Computed values

ordered Zr0.5Ti1.5Mn (P4/mmm)
functional: PBEsol
density of states within about 0.4 eV of the Fermi level: 1.215 states/eV per atom
shear modulus (Hill average): 42.75 GPa
Young's modulus (Hill average): 116.8 GPa
elastic constant C11: 274.4 GPa
elastic constant C12: 100.9 GPa
elastic constant C13: 92.27 GPa

stannite Cu2HgSnTe4, Fe-on-Cu substitution, 1 in 8
functional: vdW-DF2
remark: doubtful: it includes the strain energy of another functional's geometry
substitution energy: 0.43 eV